DFT results

The reaction Hf(NMe2)4 → Hf(NMe2)3* + NMe2* (Hf(NMe2)4 = tetrakis(dimethylamido)hafnium) at a full inhibitor layer of butanethiol (bound by BuSH → C4H9S* + ½ H2; 5.6 per nm²) on bare Cu(110) (1.08 nm² cell) was studied in r2SCAN+rVV10 (remark: not checked against measurements; a surface atom is drawn up, over an unknown barrier; from a constrained structure, not a true saddle; the inhibitors move aside, over an unknown barrier), where its transition-state energy (relative to the separated reactants) equals 3.62 eV and its activation barrier (from the adsorbed state) equals 4.17 eV.